## GaAl4 [R-3m]
r2SCAN, for its lowest face results
surface energy: 0.68 J/m²
work function: 4.19 eV

## rhombohedral Zr3BeAlC4 [R3m]
r2SCAN+rVV10, for its lowest face results
surface energy: 1.99 J/m²
work function: 3.27 eV